{"formula": "BH3 adsorbed on bare TiN(100)", "case": "coverage 0.86 per nm², intact", "xc": "r2SCAN+rVV10", "net Bader charge of the adsorbate [e]": 0.02, "ΔΦ [eV]": 0.36}
{"formula": "gas-phase reaction Zr(NEt2)4 → Zr(NEt2)3 + NEt2", "xc": "a collision-limit estimate on PBE0-D3(BJ)", "remark": "not checked against measurements", "common logarithm of an upper bound on the high-pressure-limit rate constant in s⁻¹ at 200 °C": -18.2, "common logarithm of an upper bound on the high-pressure-limit rate constant in s⁻¹ at 300 °C": -11.4, "common logarithm of an upper bound on the high-pressure-limit rate constant in s⁻¹ at 400 °C": -6.7}